Calculated properties

WC predicts that the (101) face of tetragonal Sc2BiO2 (I4/mmm, #139) (film thickness 7.0 Å) (remark: doubtful: the k-mesh, or the interpolation on it, may be too coarse) has an electron work function of 2.79 eV.